Task: estimate the r2SCAN+rVV10 result for NbNi₃Al₄ (No. 6).
Answer: theoretical VBM–CBM gap 0.0 eV

Q: What does r2SCAN+D3(BJ) give for Cd₂AlPO₂ (No. 36) (remark: doubtful)?
A: The static ε_r is 11.

Task: estimate the r2SCAN result for RbNaMgO₂ (No. 15) (under biaxial strain of +3% in the (001) plane, other dimensions fixed).
Answer: avg. NN distance r_NN 2.283 Å, minimum distance from Rb to its nearest neighbors 3.001 Å and longest Rb–neighbour distance in the first coordination sphere 3.345 Å

Task: estimate the HSE06 result for MoRuIrO₆ (No. 156) (under biaxial strain of +1% in the (0001) plane, other dimensions fixed).
Answer: theoretical VBM–CBM gap 0.0 eV